Formula	Symmetry	Case	Method	Remark	Result
Cu2O(100) with 5.6 bridging OH per nm² (a model of copper's native oxide)	-	reaction HfI4 → HfI3* + I* (with one of the surface's OH pulled off it and onto the Hf in the product's settled form), 1.43 nm² cell	rev-vdW-DF2//r²SCAN+rVV10	not checked against measurements	energy change from isolated reactants to adsorbed products, surface annealed -2.35 eV
amorphous InGaO_x (In/Ga = 3/1)	-	In atom (with a share of the trapped electrons; neighbours O at 2.12, 2.13, 2.14 and 2.34 Å; nearest metal In at 3.00 Å; 1.79 Å from the defect) at an O vacancy (charge 0; the missing O was bonded to 3 In; nearest metals In at 1.8 Å, In at 2.2 Å, In at 2.3 Å, In at 2.8 Å and Ga at 3.8 Å)	LAK ΔSCF on r²SCAN geometries	not checked against measurements; a learned potential made the glass	In 3d core-level binding energy shift relative to the In average in the defect-free film -0.25 eV
N-doped amorphous In-Ga-O (one N_O, In:Ga = 1:1)	-	O site, first coordination shell in the undefected structure: 3 In at 2.05, 2.06, 2.09 Å	DD-PBE0	a learned potential made the glass; not checked against measurements, and a related check on crystals missed; one site in one model	(1+/1−) defect level below the bottom of the conduction band 0.78 eV; (1+/1−) defect level above the top of the valence band 2.67 eV
vacant O site near the boundary between non-crystalline HfO2 and non-crystalline InGaZn4O7	-	4.0 Å from interface 2 in a-InGaZn4O7, coordinated by 1 Ga and 2 Zn, E_F at the a-InGaZn4O7 VBM, chemical potential referenced to O2 molecules	HSE06 hybrid DFT	one site in one model; includes a wider rearrangement of the stack; not converged with the cell's size; a lower structure may be missing; not checked against measurements	formation energy of the +2 charge state -2.11 eV
N occupying the oxygen site in underdense a-InGaZnO4 (ρ = 4.75 g cm⁻³)	-	O site originally coordinated by Ga (1.84 Å) and two In (2.04, 2.11 Å), E_F at the CBM, referenced to ½N2 and ½O2	HISS	a learned potential made the glass; not checked against measurements, and a related check on crystals missed; a single hole may be bound too weakly; one site in one model	energy required to form the defect in charge state 0 4.84 eV
cubic C	Fd-3m	(110) equi-biaxial tensile straining with free Poisson relaxation perpendicular to the plane	r2SCAN meta-GGA	-	strain energy at 12% biaxial strain 483.4 meV per atom; strain energy at 14% biaxial strain 624.6 meV per atom; strain energy at 16% biaxial strain 772.7 meV per atom; strain energy at 18% biaxial strain 923.3 meV per atom; strain energy at 20% biaxial strain 1069.8 meV per atom
exchange reaction SiCl(CH3)3(g) + Si2H6(g) → SiH(CH3)3(g) + SiH3SiH2Cl(g)	-	-	transition-state theory with Eckart tunneling on CCSD(T)//ωB97X-D3(BJ)	not checked against measurements	log₁₀[k_∞(100 °C)/(cm³ molec⁻¹ s⁻¹)] -41.5; log₁₀[k_∞(200 °C)/(cm³ molec⁻¹ s⁻¹)] -35.7; log₁₀[k_∞(300 °C)/(cm³ molec⁻¹ s⁻¹)] -32.0; log₁₀[k_∞(400 °C)/(cm³ molec⁻¹ s⁻¹)] -29.3
hydroxylated (0001) surface of α-Al2O3 with a bridging OH density of 15.3 nm⁻²	-	Cl atom (bonded to Zr; accepting an H bond from O; one of 4 alike) of intact adsorbed ZrCl4, adsorption density 0.73 nm⁻²	r²SCAN on r²SCAN+rVV10 geometries	-	ground-state q_Bader(Cl) -0.66 e; Bader charge on Cl in the core-hole state, including the charge of the hole 0.05 e; extra electrons in the adsorbate's Bader volumes with the core hole relative to the ground state (overestimate of charge transfer) 0.16; full span of initial-state Cl 2p3/2 XPS shifts within the set of like atoms (highest − lowest) 0.14 eV